1. C diffusion along the Σ13 (431)[-111] symmetric tilt grain boundary in bcc Mo: RPBE (remark: the same calculation in r2SCAN missed its lab check) activation energy including any defect formation (along [-111]) 0.65 eV, activation energy including any defect formation (along [2-57]) 1.55 eV, activation energy in the easiest direction minus the bulk's -0.59 eV, activation energy in the easiest direction minus the bulk's, plus the segregation energy -2.17 eV